Calculated properties

When H2Se adsorbed on fluorinated monoclinic HfO2(-111), with 18.3 F per nm² (coverage 0.76 per nm², intact) is calculated with r2SCAN+rVV10 (remark: the surface is metastable, as it has a lower form; a bond of the surface opens), the net Bader charge of the adsorbate is 0.15 e and the change in vacuum level on adsorption is -0.30 eV.